Simulation summary

formula	symmetry	system	method	remark	result
CdPbO3	R32	-	MS2	doubtful	average DOS within approximately ±0.2 eV of the Fermi level 0.046 states/eV per atom
cubic AuCu<sub>2</sub>Co	F-43m, cubic	-	rVV10	-	average DOS within approximately ±0.2 eV of the Fermi level 1.553 states/eV per atom; average band velocity magnitude at E<sub>F</sub> 1.642 10⁵ m/s; electron spin polarization in an energy window around E<sub>F</sub> -78.63 %; max. atomic spin moment m<sub>s</sub> 1.596 Bohr magnetons
Ru3Co	Imm2	+1.5% uniaxial strain along [010]	PBE+rVV10L	-	average DOS within approximately ±0.2 eV of the Fermi level 1.094 states/eV per atom; average band velocity magnitude at E<sub>F</sub> 3.836 10⁵ m/s; electron spin polarization in an energy window around E<sub>F</sub> 3.85 %; max. atomic spin moment m<sub>s</sub> 0.664 Bohr magnetons; total energy per atom referenced to zero strain 4.193 meV/atom; stress along the uniaxial loading direction (positive for tension) 7.067 GPa
rhombohedral Ga<sub>3</sub>BSb<sub>4</sub>	R3m, rhombohedral	-	WC	-	average DOS within approximately ±0.2 eV of the Fermi level 0.037 states/eV per atom
rock salt TiN	-	-	DFT-PBE	-	average DOS within approximately ±0.2 eV of the Fermi level 0.405 states/eV per atom; average band velocity magnitude at E<sub>F</sub> 7.291 10⁵ m/s
PtAuIn4	R-3m	-	DFT (r2SCAN)	-	average DOS within approximately ±0.2 eV of the Fermi level 0.322 states/eV per atom
orthorhombic CoNiGe<sub>2</sub>	Pmn2<sub>1</sub>, orthorhombic	under biaxial strain of +2% in the (001) plane	DFT (LDA)	-	average DOS within approximately ±0.2 eV of the Fermi level 0.392 states/eV per atom; total energy per atom referenced to zero strain 8.664 meV/atom; average of the two in-plane principal stresses (tension taken as positive) 5.171 GPa
tetragonal YCo<sub>2</sub>Si<sub>2</sub>	I4/mmm, tetragonal	same cell size and shape as LaCo<sub>2</sub>Si<sub>2</sub>	DFT-PBEsol	-	average DOS within approximately ±0.2 eV of the Fermi level 0.631 states/eV per atom; orientationally averaged unscreened plasma frequency 3.818 eV; free-carrier plasma energy in the ab plane 3.295 eV; intraband plasma energy for polarisation parallel to the c axis 4.692 eV; mean ρ<sub>0</sub> × λ over crystal directions 14.25 10⁻¹⁶ Ω m²; ab-plane ρ × λ 16.96 10⁻¹⁶ Ω m²
HfZrN2	P-6m2	-2.25% uniaxial strain along [1-100], other dimensions held	DFT-PBEsol	-	average DOS within approximately ±0.2 eV of the Fermi level 0.260 states/eV per atom; total energy per atom referenced to zero strain 10.17 meV/atom; stress along the uniaxial loading direction (positive for tension) -12.55 GPa
orthorhombic Zr<sub>3</sub>CN<sub>2</sub>	Immm, orthorhombic	uniaxial [001] strain of +2%, laterally clamped	DFT-PBE	-	average DOS within approximately ±0.2 eV of the Fermi level 0.289 states/eV per atom; total energy per atom referenced to zero strain 6.919 meV/atom; stress along the uniaxial loading direction (positive for tension) 8.401 GPa
tetragonal Pt<sub>2</sub>GeSi	P4/mmm, tetragonal	-	DFT (r2SCAN)	-	average DOS within approximately ±0.2 eV of the Fermi level 0.461 states/eV per atom; average band velocity magnitude at E<sub>F</sub> 7.101 10⁵ m/s
rhombohedral SnC	R-3m, rhombohedral	-	DFT (LDA)	-	average DOS within approximately ±0.2 eV of the Fermi level 0.104 states/eV per atom; VRH shear modulus G 54.26 GPa; Young's modulus (Voigt–Reuss–Hill average) 140.0 GPa; elastic constant C<sub>11</sub> 229.8 GPa; elastic constant C<sub>12</sub> 61.25 GPa; elastic constant C<sub>13</sub> 36.14 GPa
SnSb	Pm-3m	on the lattice of BiSb	DFT-PBEsol	-	average DOS within approximately ±0.2 eV of the Fermi level 0.616 states/eV per atom; average band velocity magnitude at E<sub>F</sub> 12.29 10⁵ m/s
CoPt2Si6	I4/mmm	-	DFT-PBEsol	-	average DOS within approximately ±0.2 eV of the Fermi level 0.167 states/eV per atom
orthorhombic FeNiB	Ima2, orthorhombic	-	DFT (LDA)	-	average DOS within approximately ±0.2 eV of the Fermi level 0.781 states/eV per atom; electron spin polarization in an energy window around E<sub>F</sub> -40.72 %; max. atomic spin moment m<sub>s</sub> 2.050 Bohr magnetons
PdAgCu2	P4/mmm	+1.5% biaxial strain in the (001) plane, other dimensions held	DFT-PBEsol	-	average DOS within approximately ±0.2 eV of the Fermi level 0.289 states/eV per atom; average band velocity magnitude at E<sub>F</sub> 8.193 10⁵ m/s; total energy per atom referenced to zero strain 5.723 meV/atom; average of the two in-plane principal stresses (tension taken as positive) 4.647 GPa
rhombohedral ZrTaSi<sub>2</sub>	R-3m, rhombohedral	-	SCAN	-	average DOS within approximately ±0.2 eV of the Fermi level 0.556 states/eV per atom; average band velocity magnitude at E<sub>F</sub> 4.492 10⁵ m/s
monoclinic Co<sub>4</sub>HfZrSi<sub>4</sub>	C2/m, monoclinic	sheared by +5.4% between the [001] and [010] axes	DFT-PBE	-	average DOS within approximately ±0.2 eV of the Fermi level 0.561 states/eV per atom; total energy per atom referenced to zero strain 16.26 meV/atom; shear component of the stress tensor 7.167 GPa
tetragonal BaCaRuO<sub>4</sub>	I4mm, tetragonal	(001) biaxial strain, ε<sub>∥</sub> = -3%, ε<sub>⊥</sub> = 0	AM05	-	average DOS within approximately ±0.2 eV of the Fermi level 0.422 states/eV per atom
Au2ClI	Amm2	-	DFT (r2SCAN)	-	average DOS within approximately ±0.2 eV of the Fermi level 0.124 states/eV per atom
cubic AgSe	F-43m, cubic	-	LDA (VWN)	-	average DOS within approximately ±0.2 eV of the Fermi level 0.851 states/eV per atom; average band velocity magnitude at E<sub>F</sub> 5.260 10⁵ m/s
Ag3Cu3Sn2	Pmm2	-	LDA (VWN)	-	average DOS within approximately ±0.2 eV of the Fermi level 0.285 states/eV per atom
cubic Nd<sub>3</sub>Tl	Pm-3m, cubic	-	LDA+U	-	average DOS within approximately ±0.2 eV of the Fermi level 0.983 states/eV per atom; average band velocity magnitude at E<sub>F</sub> 3.095 10⁵ m/s; electron spin polarization in an energy window around E<sub>F</sub> 14.37 %; max. atomic spin moment m<sub>s</sub> 3.261 Bohr magnetons
hexagonal Fe<sub>2</sub>Pb	P6<sub>3</sub>/mmc, hexagonal	-	BLYP	-	average DOS within approximately ±0.2 eV of the Fermi level 0.994 states/eV per atom; electron spin polarization in an energy window around E<sub>F</sub> -60.79 %; max. atomic spin moment m<sub>s</sub> 2.570 Bohr magnetons